Simulation summary

| Formula | Symmetry | Case | Functional | Remark | Binding energy of interstitial iodine to the vacancy excluding ZPE (positive for attraction) [eV] | Energy released when the vacancy captures an interstitial I atom (positive if exothermic, with r²SCAN zero-point correction) [eV] |
|---|---|---|---|---|---|---|
| cubic AlIr | Pm-3m | I at a vacancy trap on the Ir sublattice, I with 8 Al and 6 Ir neighbors | RPBE on rescaled r²SCAN geometries | not checked against measurements; the real crystal is probably full of vacancies, unlike this ideal one; the small cell strains the interstitial, raising its energy | 5.76 | 5.77 |
| orthorhombic TiSi2 | Cmcm | I at a vacancy trap on the Ti sublattice, I surrounded by 10 Si and 3 Ti, one Si atom transferred from the Si to the Ti sublattice | r²SCAN+rVV10 on rescaled r²SCAN geometries | not checked against measurements; the lowest interstitial has a host atom off its site, which may take a high barrier to reach; the small cell strains the interstitial, raising its energy | 3.27 | 3.27 |